First-principles data

scalar-relativistic LDA run on two-atom system of uncharged Zn and Zr in free space, head-on approach along the lowest potential curve found, at the stated c.m. energy (remark: not checked against measurements) finished: closest-approach distance at 1000 eV = 0.607 Å, closest-approach distance at 3000 eV = 0.4267 Å
scalar-relativistic MP2 run on two-atom system of uncharged Cl and Rb in free space, head-on approach along the lowest potential curve found, at the stated c.m. energy (remark: not checked against measurements) finished: closest-approach distance at 1 eV = 1.951 Å, closest-approach distance at 3 eV = 1.866 Å, closest-approach distance at 10 eV = 1.670 Å, closest-approach distance at 30 eV = 1.387 Å, closest-approach distance at 100 eV = 1.065 Å, closest-approach distance at 300 eV = 0.789 Å
scalar-relativistic LDA run on an isolated pair of neutral Te atoms, lowest electronic state found, head-on collision, by centre-of-mass energy (remark: not checked against measurements) finished: closest-approach distance at 1 eV = 2.000 Å, closest-approach distance at 3 eV = 1.933 Å, closest-approach distance at 10 eV = 1.784 Å, closest-approach distance at 30 eV = 1.566 Å, closest-approach distance at 100 eV = 1.270 Å, closest-approach distance at 300 eV = 1.008 Å
scalar-relativistic r2SCAN run on two-atom system of uncharged Se and Ta in free space, head-on approach along the lowest potential curve found, at the stated c.m. energy (remark: not checked against measurements; lacks spin-orbit coupling, which matters here) finished: closest-approach distance at 1 eV = 1.758 Å, closest-approach distance at 3 eV = 1.709 Å, closest-approach distance at 10 eV = 1.590 Å, closest-approach distance at 30 eV = 1.406 Å, closest-approach distance at 100 eV = 1.146 Å, closest-approach distance at 300 eV = 0.904 Å
scalar-relativistic ωB97M-V run on two-atom system of uncharged Lu and Hf in free space, head-on approach along the lowest potential curve found, at the stated c.m. energy (remark: not checked against measurements; lacks spin-orbit coupling, which matters here) finished: closest-approach distance at 1 eV = 2.105 Å, closest-approach distance at 3 eV = 1.963 Å, closest-approach distance at 10 eV = 1.709 Å, closest-approach distance at 30 eV = 1.465 Å, closest-approach distance at 100 eV = 1.195 Å
scalar-relativistic MP2 run on two-atom system of uncharged Mo and Pd in free space, head-on approach along the lowest potential curve found, at the stated c.m. energy (remark: not checked against measurements) finished: closest-approach distance at 10 eV = 1.576 Å, closest-approach distance at 30 eV = 1.376 Å, closest-approach distance at 100 eV = 1.135 Å, closest-approach distance at 300 eV = 0.914 Å, closest-approach distance at 1000 eV = 0.688 Å, closest-approach distance at 3000 eV = 0.4879 Å
scalar-relativistic r2SCAN run on two-atom system of uncharged Cl and Os in free space, head-on approach along the lowest potential curve found, at the stated c.m. energy (remark: not checked against measurements; lacks spin-orbit coupling, which matters here) finished: closest-approach distance at 1 eV = 1.677 Å, closest-approach distance at 3 eV = 1.621 Å, closest-approach distance at 10 eV = 1.489 Å, closest-approach distance at 30 eV = 1.300 Å, closest-approach distance at 100 eV = 1.055 Å
scalar-relativistic Hartree-Fock run on an isolated pair of neutral Co and Sr atoms, lowest electronic state found, head-on collision, by centre-of-mass energy (remark: not checked against measurements) finished: closest-approach distance at 10 eV = 1.673 Å, closest-approach distance at 30 eV = 1.309 Å, closest-approach distance at 100 eV = 1.018 Å, closest-approach distance at 300 eV = 0.803 Å, closest-approach distance at 1000 eV = 0.588 Å, closest-approach distance at 3000 eV = 0.4078 Å
scalar-relativistic PBE0 run on an isolated pair of neutral Pd atoms, lowest electronic state found, head-on collision, by centre-of-mass energy (remark: not checked against measurements) finished: closest-approach distance at 1 eV = 2.016 Å, closest-approach distance at 3 eV = 1.875 Å, closest-approach distance at 10 eV = 1.659 Å, closest-approach distance at 30 eV = 1.436 Å, closest-approach distance at 100 eV = 1.169 Å, closest-approach distance at 300 eV = 0.926 Å
scalar-relativistic LDA run on two-atom system of uncharged Be and Ca in free space, head-on approach along the lowest potential curve found, at the stated c.m. energy (remark: not checked against measurements) finished: closest-approach distance at 1000 eV = 0.2788 Å, closest-approach distance at 3000 eV = 0.1557 Å
scalar-relativistic LDA run on two-atom system of uncharged Ru and Ba in free space, head-on approach along the lowest potential curve found, at the stated c.m. energy (remark: not checked against measurements) finished: closest-approach distance at 1 eV = 1.745 Å, closest-approach distance at 3 eV = 1.698 Å, closest-approach distance at 10 eV = 1.589 Å, closest-approach distance at 30 eV = 1.425 Å, closest-approach distance at 100 eV = 1.196 Å, closest-approach distance at 300 eV = 0.969 Å
scalar-relativistic ωB97M-V run on two-atom system of uncharged Fe and Ru in free space, head-on approach along the lowest potential curve found, at the stated c.m. energy (remark: not checked against measurements) finished: closest-approach distance at 1000 eV = 0.599 Å, closest-approach distance at 3000 eV = 0.4212 Å
scalar-relativistic LDA run on an isolated pair of neutral Na and Cs atoms, lowest electronic state found, head-on collision, by centre-of-mass energy (remark: not checked against measurements; the basis may hold a barely bound electron too tightly) finished: closest-approach distance at 3000 eV = 0.3503 Å
scalar-relativistic PBE0 run on two-atom system of uncharged Rb and Te in free space, head-on approach along the lowest potential curve found, at the stated c.m. energy (remark: not checked against measurements) finished: closest-approach distance at 1000 eV = 0.695 Å, closest-approach distance at 3000 eV = 0.4873 Å
scalar-relativistic MP2 run on two-atom system of uncharged Ca and Pd in free space, head-on approach along the lowest potential curve found, at the stated c.m. energy (remark: not checked against measurements) finished: closest-approach distance at 1 eV = 1.741 Å, closest-approach distance at 3 eV = 1.648 Å, closest-approach distance at 10 eV = 1.481 Å, closest-approach distance at 30 eV = 1.281 Å, closest-approach distance at 100 eV = 1.029 Å, closest-approach distance at 300 eV = 0.807 Å
scalar-relativistic Hartree-Fock run on two-atom system of uncharged Kr and Rh in free space, head-on approach along the lowest potential curve found, at the stated c.m. energy (remark: not checked against measurements) finished: closest-approach distance at 1000 eV = 0.653 Å, closest-approach distance at 3000 eV = 0.4662 Å